Relaxed structures from a DFT study of the aqueous cleavage of the Ga-O bond of Ga(OH)F(H2O)-OGa(OH)2(H2O) (a cluster model of Ga2O3) by F⁻; 3 further explicit waters

They can include metastable forms and fragments. Learned potentials proposed many of the starting structures.

The products' complex (2 F, 2 Ga, 13 H and 9 O atoms, charge -1, singlet), relaxed in B3LYP-D4 in a continuum of water:
26
pbc="F F F"
O 2.083 -2.295 -2.376
Ga 0.816 -1.176 -1.629
O -0.163 -2.149 -0.355
O -0.601 -0.686 -2.763
O 1.592 0.356 -0.92
Ga -1.739 1.251 0.479
O -1.337 -0.514 1.205
O -2.409 0.325 -1.238
F -3.484 1.748 0.771
F -1.151 2.05 2.115
O -0.518 2.163 -0.584
O 0.375 0.095 3.154
O 2.55 -0.107 1.516
H 2.84 -1.795 -2.713
H -0.89 -1.192 0.562
H -1.7 -0.071 -1.864
H -0.329 -0.04 -3.432
H -0.103 2.863 -0.058
H -3.064 -0.373 -1.084
H -0.011 0.98 2.979
H -0.72 -0.433 1.99
H 0.4 -2.724 0.184
H 1.203 0.065 2.61
H 3.262 0.531 1.669
H 2.21 0.088 0.592
H 0.888 1.039 -0.812

A reactant or product on its own (1 F, 2 Ga, 7 H and 6 O atoms, singlet), relaxed in B3LYP-D4 in a continuum of water:
16
pbc="F F F"
O 2.12 2.4 0.788
Ga 0.972 1.117 0.199
O -0.338 1.707 -0.995
O -0.178 0.556 1.757
O 1.525 -0.496 -0.462
Ga 0.15 -1.647 -0.73
O -0.764 -1.828 0.875
O -1.026 -0.583 -1.921
F 0.458 -3.183 -1.623
H 2.877 2.015 1.256
H -0.999 2.298 -0.603
H 0.275 0.545 2.618
H -0.51 -0.388 1.576
H -1.683 -2.124 0.782
H -0.903 0.4 -1.635
H -1.976 -0.788 -1.881
